Task: estimate the r2SCAN on r2SCAN+rVV10 geometries result for an F atom (in FXe; bonded to Xe) of reacted XeF2 (split into FXe (on O) and F (on Si)) on amorphous SiO$_{2}$ surface at a coverage of 4.1 OH per nm² (coverage 0.69 per nm²) (remark: one small patch, and a learned potential made the glass; the surface is metastable, as it has a lower form; other products may be lower).
Answer: ground-state Bader charge of F -0.59 e

Task: estimate the DFT-r2SCAN result for a F$_\text{O}$-Sn$_\text{Hf}$ pair in monoclinic HfO$_{2}$ (charge +1, on the O site with 3 Hf at 2.04 to 2.14 Å, atom: F with 2 Hf at 2.13 to 2.16 Å, 1 Sn at 2.35 Å and 4 O at 2.50 to 2.72 Å, part of the defect).
Answer: ground-state Bader charge of F -0.79 e

Q: What does r2SCAN on r2SCAN+rVV10 geometries give for an F atom (in HF, which has no bond to the surface; bonded to H; accepting an H bond from N, donating an H bond to F) of reacted NF3 (split into N2 (with N from the slab, with no bond to the surface), 2 × F (on Si) and HF (with H from the slab, with no bond to the surface)) on amorphous Si$_{3}$N$_{4}$ (NH$_{2}$: 4.3 nm⁻², NH: 4.3 nm⁻²) (coverage 0.86 per nm²) (remark: one small patch, and a learned potential made the glass; the surface is metastable, as it has a lower form; other products may be lower)?
A: The ground-state Bader charge of F is -0.82 e, the Q$_{Bader}$ of F (final state, incl. core-hole charge) is -0.02 e and the ΔN$_{Bader}$ of the adsorbate (core-hole state minus ground state, overestimates charge transfer) is 0.14.

Task: estimate the r2SCAN on r2SCAN+rVV10 geometries result for an F atom (in F4P; bonded to P; F-P 1.59 Å; one of 2 alike) of reacted PF5 (split into F4HOP (with OH from the slab, with no bond to the surface) and F (on Al)) on hydroxylated α-Al$_{2}$O$_{3}$(0001) slab carrying 15.3 bridging OH groups per square nanometer of surface (coverage 0.73 per nm²) (remark: other products may be lower).
Answer: ground-state Bader charge of F -0.80 e, Q$_{Bader}$ of F (final state, incl. core-hole charge) 0.01 e, ΔN$_{Bader}$ of the adsorbate (core-hole state minus ground state, overestimates charge transfer) 0.12 and spread of initial-state F 1s binding-energy shifts over like sites (maximum minus minimum) 0.15 eV